Simulation summary

Calculations on the C–H bond in gas-phase CH with ωB97M-V//ωB97X-D3(BJ) (remark: not checked against measurements) yield a ΔE_diss(0 K) of 3.46 eV. Calculations on HfCl3I → HfCl3 + I (gas phase) with B2GP-PLYP-D3(BJ)//ωB97X-D3(BJ) (remark: not checked against measurements) yield a ΔE_diss(0 K) of 3.83 eV. With B2GP-PLYP-D3(BJ)//ωB97X-D3(BJ), we obtain for the gas-phase dissociation MoMe(CO)2 → Mo(CO)2 + CH3 (remark: not checked against measurements; a ground state's spin is unsure) a ΔE_diss(0 K) of 2.56 eV. With PBE0-D3(BJ)//ωB97X-D3(BJ), we obtain for the MoCl + NH2 dissociation channel of the isolated MoCl(NH2) molecule (remark: not checked against measurements) a ΔE_diss(0 K) of 3.31 eV. Calculations on the gas-phase dissociation Y(vinyl)Cl2 → YCl2 + C2H3 with ωB97M-V//ωB97X-D3(BJ) (remark: not checked against measurements) yield a ΔE_diss(0 K) of 3.59 eV. With ωB97M-V//ωB97X-D3(BJ), we obtain for RuOF4 → RuOF3 + F (gas phase) (remark: not checked against measurements) a ΔE_diss(0 K) of 2.76 eV. With r2SCAN-D4//ωB97X-D3(BJ), we obtain for SiClBrI → SiClBr + I (gas phase) (remark: not checked against measurements) a ΔE_diss(0 K) of 1.71 eV. Calculations on the gas-phase dissociation Al(NEtMe2) → Al + NEtMe2 with ωB97M-V//ωB97X-D3(BJ) (remark: not checked against measurements) yield a ΔE_diss(0 K) of 0.59 eV. With B2GP-PLYP-D3(BJ)//ωB97X-D3(BJ), we obtain for the gas-phase dissociation ZrF4(py) → ZrF4 + pyridine (py: pyridine) (remark: not checked against measurements) a ΔE_diss(0 K) of 1.14 eV. With B2GP-PLYP-D3(BJ)//ωB97X-D3(BJ), we obtain for the Au–H bond in gas-phase AuH (remark: not checked against measurements) a ΔE_diss(0 K) of 2.95 eV. Calculations on the gas-phase dissociation SiH3(SiMe3) → SiH3 + SiMe3 with ωB97M-V//ωB97X-D3(BJ) (remark: not checked against measurements) yield a ΔE_diss(0 K) of 3.41 eV. Calculations on the IrCl2 + OH dissociation channel of the isolated IrCl2(OH) molecule with PBE0-D3(BJ)//ωB97X-D3(BJ) (remark: not checked against measurements; a ground state's spin is unsure) yield a ΔE_diss(0 K) of 2.58 eV. With B2GP-PLYP-D3(BJ)//ωB97X-D3(BJ), we obtain for the gas-phase dissociation SnEt3Cl → SnEt2Cl + C2H5 (remark: not checked against measurements) a ΔE_diss(0 K) of 2.71 eV. With ωB97M-V//ωB97X-D3(BJ), we obtain for AlBr2I → AlBrI + Br (gas phase) (remark: not checked against measurements) a ΔE_diss(0 K) of 4.13 eV. With r2SCAN-D4//ωB97X-D3(BJ), we obtain for AlHI → AlH + I (gas phase) (remark: not checked against measurements) a ΔE_diss(0 K) of 2.56 eV. Calculations on the gas-phase dissociation PH2(NH2) → PH(NH2) + H with CCSD(T)//ωB97X-D3(BJ) (remark: not checked against measurements; a structure keeps a stray imaginary mode) yield a ΔE_diss(0 K) of 3.18 eV. Calculations on the Mo(C2H4) + CO dissociation channel of the isolated Mo(C2H4)(CO) molecule with PBE0-D3(BJ)//ωB97X-D3(BJ) (remark: not checked against measurements; a ground state's spin is unsure) yield a ΔE_diss(0 K) of 1.35 eV. With PBE0-D3(BJ)//ωB97X-D3(BJ), we obtain for the gas-phase dissociation Si(O)MeF → Si(O)Me + F (remark: not checked against measurements) a ΔE_diss(0 K) of 6.21 eV. Calculations on the CHF2CF2OCH2 + CF3 dissociation channel of the isolated CF3CH2OCF2CHF2 molecule (parent molecule: 1,1,2,2-tetrafluoroethyl 2,2,2-trifluoroethyl ether) with ωB97M-V//ωB97X-D3(BJ) (remark: not checked against measurements) yield a ΔE_diss(0 K) of 4.14 eV. Calculations on H2SO4 → HOSO3 + H (gas phase) (parent molecule: sulfuric acid) with r2SCAN-D4//ωB97X-D3(BJ) (remark: not checked against measurements) yield a ΔE_diss(0 K) of 4.24 eV. With B2GP-PLYP-D3(BJ)//ωB97X-D3(BJ), we obtain for the gas-phase dissociation Sn(O)Me → SnO + CH3 (remark: not checked against measurements) a ΔE_diss(0 K) of 0.19 eV. Calculations on the gas-phase dissociation HfF4(PMe3) → HfF3(PMe3) + F with ωB97M-V//ωB97X-D3(BJ) (remark: not checked against measurements) yield a ΔE_diss(0 K) of 6.99 eV. Calculations on the gas-phase dissociation CoMe(CO)2 → CoMe(CO) + CO with CCSD(T)//ωB97X-D3(BJ) (remark: not checked against measurements) yield a ΔE_diss(0 K) of 0.88 eV. Calculations on the gas-phase dissociation AlMe3(CO) → AlMe3 + CO with ωB97M-V//ωB97X-D3(BJ) (remark: not checked against measurements) yield a ΔE_diss(0 K) of 0.26 eV. With B2GP-PLYP-D3(BJ)//ωB97X-D3(BJ), we obtain for the gas-phase dissociation Si(iPr)F3 → SiF3 + iPr (remark: not checked against measurements) a ΔE_diss(0 K) of 3.93 eV. With PBE0-D3(BJ)//ωB97X-D3(BJ), we obtain for the gas-phase dissociation HfCpF2 → HfF2 + Cp (remark: not checked against measurements; the spin-orbit correction may lower a closed shell slightly too much) a ΔE_diss(0 K) of 4.44 eV. With ωB97M-V//ωB97X-D3(BJ), we obtain for GaCl(NH2)2 → Ga(NH2)2 + Cl (gas phase) (remark: not checked against measurements) a ΔE_diss(0 K) of 4.58 eV. With PBE0-D3(BJ)//ωB97X-D3(BJ), we obtain for CHCl2Br → CHCl2 + Br (gas phase) (remark: not checked against measurements) a ΔE_diss(0 K) of 2.42 eV. Calculations on InOCl → InO + Cl (gas phase) with PBE0-D3(BJ)//ωB97X-D3(BJ) (remark: not checked against measurements) yield a ΔE_diss(0 K) of 3.14 eV. Calculations on the gas-phase dissociation MoCp2Me2 → MoCp2Me + CH3 with PBE0-D3(BJ)//ωB97X-D3(BJ) (remark: not checked against measurements) yield a ΔE_diss(0 K) of 1.79 eV. With B2GP-PLYP-D3(BJ)//ωB97X-D3(BJ), we obtain for the gas-phase dissociation AuMe(CO) → Au(CO) + CH3 (remark: not checked against measurements) a ΔE_diss(0 K) of 3.49 eV. With r2SCAN-D4//ωB97X-D3(BJ), we obtain for the gas-phase dissociation SnH2(thf) → SnH2 + THF (thf: tetrahydrofuran) (remark: not checked against measurements) a ΔE_diss(0 K) of 0.76 eV.